First-principles data

| Crystal | Symmetry | System | Theory | Remark | Change in the fault energy per 1% of sites (estimated for a dilute random solution) [mJ/m²] |
|---|---|---|---|---|---|
| Zr | P6₃/mmc | Ru substituting for Zr at the I2 intrinsic stacking fault on (0001) | r2SCAN meta-GGA | this method missed its lab check; a lower structure may be missing | -8.5 |